Simulation summary

With PBEsol0, we obtain for tetragonal Sr<sub>2</sub>CaTi<sub>2</sub>O<sub>7</sub> (I4mm) a theoretical minimum vertical band gap of 4.329 eV. Calculations on tetragonal Na<sub>6</sub>O<sub>2</sub>BrI (P4/mmm) (+1% biaxial strain parallel to (100)) with GW (G₀W₀@PBE) yield a theoretical minimum vertical band gap of 3.166 eV. With DFT-PBE, we obtain for orthorhombic SnGeSi<sub>6</sub> (Amm2) (-1.6% uniaxial strain parallel to [010]) (remark: doubtful: the gap is so narrow that the bands may be crossed or inverted) a theoretical minimum vertical band gap of 0.386 eV. Calculations on orthorhombic Sr<sub>2</sub>TiPbO<sub>6</sub> (Amm2) with DFT-r2SCAN yield a theoretical minimum vertical band gap of 2.209 eV.